Simulation summary

At the r2SCAN+D4 level, BiOF (Pnma) shows a net spin moment of 0.0 μB per atom.
At the r2SCAN level, MgAl2SiN4 (P2_1) shows a K0 of 197 GPa.